| formula | system | method | remark | lg of the reactive collision probability at the surface at 250 °C |
|---|---|---|---|---|
| bare TiN(100) | reaction [C6H6N]* + InCp → C5H5* + [C6H6N]In (InCp = (cyclopentadienyl)indium) at a full inhibitor layer of aniline (bound by aniline → C6H6N* + ½ H2; 4.5 per nm²), 1.78 nm² cell, gas at 10 Pa | transition-state theory on rev-vdW-DF2//r2SCAN+rVV10 | not checked against measurements; from a constrained structure, not a true saddle; with estimated vibrations | -42.5 |
| a-Al2O3 (7.2 OH/nm²) | reaction O-H* + Si(nPr)Cl3 → O-Si(nPr)Cl2* + HCl (Si(nPr)Cl3 = trichloro(propyl)silane), in-plane cell area 1.11 nm², pressure of the gas 10 Pa | transition-state theory on ωB97M-V//r2SCAN+rVV10 | r2SCAN+rVV10 missed its lab check on sticking probabilities; a lower path may exist; an adduct forms first, over the path's highest saddle; one patch of a glass that a learned potential made; other bonds change too; the slab has a lower form | -1.0 |